Calculated properties

| Crystal | Symmetry | Case | Theory | Average B–N bond length (3 bonds) for the defect B atom closer to its nearest N [Å] | Mean B–N distance over 3 neighbors of the defect B with the longer nearest-N distance [Å] |
|---|---|---|---|---|---|
| wurtzite aluminum nitride | P6₃mc, No. 186 | (B_Al–B_Al) defect complex, C1-symmetric defect with net charge +1 | RPBE at r2SCAN's lattice | 1.527 | 1.628 |